Crystal; Space group; Case; Method; Remark; Result
rubidium niobate; P4mm; self-localized hole; r²SCAN; -; "trapping energy 0.35 eV; level above valence band 1.32 eV; distortion energy 0.97 eV"
Ba2LaSbO6; R-3; electron self-trapping; r²SCAN; -; "trapping energy 0.93 eV; level below conduction band 2.40 eV; distortion energy 1.47 eV"
Cd2SiAs4; Pnma; self-localized hole; r²SCAN; no self-trapped carrier was found; trapping energy 0.00 eV
C6H11N3; C2/c; electron self-trapping; r2SCAN+rVV10; -; "trapping energy 0.58 eV; level below conduction band 2.74 eV; distortion energy 2.16 eV"
K3B6O10Br; R3m; self-trapped hole; r²SCAN; -; "trapping energy 0.72 eV; level above valence band 1.53 eV; distortion energy 0.81 eV"
Rb2Hg2SnTe4; C2/m; self-trapped hole; r2SCAN+rVV10; no self-trapped carrier was found; trapping energy 0.00 eV
ordered In0.5Al0.5N; I-42d; electron self-trapping; r²SCAN; no self-trapped carrier was found; trapping energy 0.00 eV
C7H6Cl2N4; P2_1/c; self-localized hole; r2SCAN+rVV10; -; "trapping energy 0.15 eV; level above valence band 0.39 eV; distortion energy 0.24 eV"
MoTeO6; R-3; self-trapped hole; r²SCAN; -; "trapping energy 0.51 eV; level above valence band 1.50 eV; distortion energy 0.99 eV; hopping barrier 0.14 eV"
SrBi2O4; C2/m; self-localized hole; r2SCAN+rVV10; -; "trapping energy 0.41 eV; level above valence band 1.19 eV; distortion energy 0.78 eV; hopping barrier 0.18 eV"
lanthanum disilicate; P1; self-localized hole; r²SCAN; -; "trapping energy 1.00 eV; level above valence band 2.34 eV; distortion energy 1.34 eV"
Ba2AlNbO6; Fm-3m; self-trapped hole; r²SCAN; -; "trapping energy 0.30 eV; level above valence band 1.18 eV; distortion energy 0.88 eV; hopping barrier 0.11 eV"
ordered Mg0.2Cd0.8Te; I-4m2; self-localized hole; r2SCAN+rVV10; no self-trapped carrier was found; trapping energy 0.00 eV
coesite (silica); -; self-localized hole; r²SCAN; -; "trapping energy 0.60 eV; level above valence band 1.96 eV; distortion energy 1.36 eV"
Li5TaO5; C2/m; electron self-trapping; r²SCAN; -; "trapping energy 0.42 eV; level below conduction band 1.05 eV; distortion energy 0.63 eV"
Mg3BiN; Pm-3m; electron self-trapping; r²SCAN; no self-trapped carrier was found; trapping energy 0.00 eV
Li8N2Se; I41md; self-trapped hole; r²SCAN; -; "trapping energy 0.40 eV; level above valence band 0.98 eV; distortion energy 0.58 eV; hopping barrier 0.05 eV"
monoclinic GaAlO3; C2/m; self-trapped hole; r²SCAN; -; "trapping energy 0.63 eV; level above valence band 1.93 eV; distortion energy 1.30 eV"
RhSF; P3m1; self-localized hole; r2SCAN+rVV10; no self-trapped carrier was found; trapping energy 0.00 eV
ordered In0.75Ga0.25P; P-43m; self-localized hole; r²SCAN; no self-trapped carrier was found; trapping energy 0.00 eV
InGaN2; I-42d; self-trapped electron; r²SCAN; no self-trapped carrier was found; trapping energy 0.00 eV
delafossite silver indium oxide; R-3m; electron self-trapping; r²SCAN; no self-trapped carrier was found; trapping energy 0.00 eV
MgTe2O5; Pbcn; self-localized hole; r²SCAN; no self-trapped carrier was found; trapping energy 0.00 eV
LaInGeS4; P2_1; self-localized hole; r2SCAN+rVV10; -; "trapping energy 0.22 eV; level above valence band 0.89 eV; distortion energy 0.67 eV; hopping barrier 0.20 eV"